La3P2S (Immm, #71) by r2SCAN+rVV10 → imaginary dielectric function ε2 (interband only) at 3 eV 5.5, imaginary dielectric function ε2 (interband only) at 5 eV 6.9